compound  method  shortest bond from adsorbate C to surface Mo [Å]  shortest bond from adsorbate O to surface Mo [Å]  longest C-H bond length within the adsorbate [Å]  C-O bond length within the adsorbate [Å]
HCHO/Mo(111) adsorption system  rev-vdW-DF2  2.31  2.10  1.11  1.44